crystal; symmetry; system; theory; remark; surface energy [J/m²]
Ti2Ni; Fd-3m; (100) surface; r2SCAN; -; 2.14
LaTe₅(081); Cmcm; -; r2SCAN+D4; -; 0.16
wurtzite MgTe(101̄0); P6₃mc; -; r2SCAN+rVV10; -; 0.43
LaS2; Pnma; (201) surface; r2SCAN; -; 0.56
CaRhAs₂(301); Pnma; -; r2SCAN+rVV10; -; 1.04
LaAu₂Al₃(113̄); C2/m; -; r2SCAN; -; 1.06
Mg3ZnS4; P-43m; (211) surface; r2SCAN; -; 0.89
CsCuCdS₂(105); I4̄m2; -; r2SCAN; perhaps lowered by a distortion; 0.23